Computed values

formula	system	theory	remark	orders of magnitude in uptake-rate ratio, TiN(100) over Si₃N₄, at 250 °C	orders of magnitude in uptake-rate ratio, TiN(100) over Si₃N₄, at 350 °C
pristine TiN(100) compared to amorphous Si₃N₄ bearing NH₂ (4.3 nm⁻²) and NH (4.3 nm⁻²)	initial uptake of (1-ethyl-1,4-cyclohexadiene)(ethylbenzene)ruthenium after the inhibitor pyridine (100 Pa; a layer with a one-molecule gap in each cell wherever it stays), precursor at 10 Pa	transition-state theory on r2SCAN+rVV10 (no better than guessing on published processes)	this method missed its lab check on sticking probabilities; first steps on ideal surfaces, not a film's selectivity; one patch of a glass that a learned potential made; the slab has a lower form; this approach missed its lab check on selectivity; uptake on Si3N4 is rough; uptake on TiN(100) may be too low	-27.7	-23.7